Y₅InSe₄(100) surface [I4/m, #87], 9.2 Å film | r2SCAN | mean distance to the closest neighbouring atom: 2.809 Å | film thickness t from the outermost nuclear positions: 8.471 Å | min. internuclear distance: 2.727 Å
CsRb₂K₂LiBi₂ [R3̄m, #166] | rev-vdW-DF2 | bulk modulus B_0: 11 GPa
CaMo₂Ge₂C [P4/mmm, #123], neutral calcium-on-molybdenum antisite, 24-atom cell, from the pure elements | PBEsol | energy of formation: 1.89 eV
CuAu-type copper indium sulfide, indium-site antimony, 1 in 8 | SevenNet-l3i5 (machine-learned potential) | ΔE_sub: 1.48 eV
Ti₃GaO [Cmcm, #63] | PBEsol | formation enthalpy: -1.44 eV per atom
ScNbO₄ (scandium niobate) [C2/m, #12], (110)-oriented surface, 11.1 Å film | HSE12s (remark: doubtful: it includes the strain energy of another functional's geometry) | surface formation energy: 0.77 J/m²
CrSbSe [P2₁3, #198], neutral missing antimony atom, 24-atom cell | LDA | theoretical maximum gap around the Fermi energy: 0.230 eV | theoretical energy of the lowest unoccupied state relative to the highest occupied state: 0.230 eV
Sr₃TaN₃ [Cmcm, #63] | HSE06 | formation enthalpy: -0.97 eV per atom